Calculations on ordered Rb<sub>0.5</sub>Na<sub>0.5</sub>SnAs [P3m1, no. 156] with hybrid DFT (HSE06) yield a calculated smallest valence-to-conduction band separation at the same k-point of 0.81 eV, a calculated band gap including spin-orbit coupling of 0.76 eV and a calculated smallest same-k valence-to-conduction gap with SOC of 0.78 eV.
With DFT (r2SCAN), we obtain for Na2PdS2 [Immm] a calculated smallest valence-to-conduction band separation at the same k-point of 1.47 eV.
Calculations on CsMnSbCl<sub>6</sub> [P312, no. 149] with hybrid DFT (HSE06) yield a calculated smallest valence-to-conduction band separation at the same k-point of 4.33 eV and a calculated band gap including spin-orbit coupling of 4.02 eV.
With hybrid DFT (HSE06), we obtain for In<sub>2</sub>HfI<sub>4</sub>Br<sub>2</sub> [C2/m, no. 12] a calculated smallest valence-to-conduction band separation at the same k-point of 2.91 eV, a calculated band gap including spin-orbit coupling of 2.61 eV and a calculated smallest same-k valence-to-conduction gap with SOC of 2.76 eV.
With DFT (r2SCAN), we obtain for TlGaTeO<sub>6</sub> [P-31c, no. 163] a calculated smallest valence-to-conduction band separation at the same k-point of 1.23 eV and a calculated band gap including spin-orbit coupling of 1.09 eV.
Calculations on Ba3(BO3)(PO4) [P63mc] with hybrid DFT (HSE06) yield a calculated smallest valence-to-conduction band separation at the same k-point of 5.00 eV and a calculated band gap including spin-orbit coupling of 5.00 eV.
With hybrid DFT (HSE06), we obtain for RbSrBrCl<sub>2</sub> [P4/mbm, no. 127] a calculated smallest valence-to-conduction band separation at the same k-point of 6.02 eV and a calculated band gap including spin-orbit coupling of 5.95 eV.
With r2SCAN+U, we obtain for KBaCrO4 [Pnma] a calculated smallest valence-to-conduction band separation at the same k-point of 0.38 eV.
Calculations on Sr<sub>2</sub>MgTeO<sub>6</sub> [C2/m, no. 12] with GW (G₀W₀@r2SCAN) yield a calculated smallest valence-to-conduction band separation at the same k-point of 5.60 eV, a Z(VBM) of 0.79, a Z(CBM) of 0.84, a calculated band gap including spin-orbit coupling of 5.61 eV and a calculated smallest same-k valence-to-conduction gap with SOC of 5.61 eV.
With hybrid DFT (HSE06), we obtain for Tl2Pa2Se5 [Cmce] a calculated smallest valence-to-conduction band separation at the same k-point of 1.23 eV.
Calculations on Tl3Sc3US8 [R-3m] with hybrid DFT (HSE06) yield a calculated smallest valence-to-conduction band separation at the same k-point of 2.10 eV.
Calculations on MgMn<sub>3</sub>CrO<sub>8</sub> [C2/m, no. 12] with hybrid DFT (HSE06) yield a calculated smallest valence-to-conduction band separation at the same k-point of 2.39 eV.
With hybrid DFT (HSE06), we obtain for LiGeTe2 [P-1] a calculated smallest valence-to-conduction band separation at the same k-point of 1.23 eV, a calculated band gap including spin-orbit coupling of 0.94 eV and a calculated smallest same-k valence-to-conduction gap with SOC of 1.17 eV.
Calculations on MnGe2Cl6 [C2/m] with hybrid DFT (HSE06) yield a calculated smallest valence-to-conduction band separation at the same k-point of 3.94 eV.
With DFT (r2SCAN), we obtain for K2NdP5O15 [Cc] (remark: 4f levels left out) a calculated smallest valence-to-conduction band separation at the same k-point of 6.12 eV.
With hybrid DFT (HSE06), we obtain for Na2Ca2WO6 [C2/m] a calculated smallest valence-to-conduction band separation at the same k-point of 5.04 eV, a calculated band gap including spin-orbit coupling of 4.93 eV and a calculated smallest same-k valence-to-conduction gap with SOC of 4.95 eV.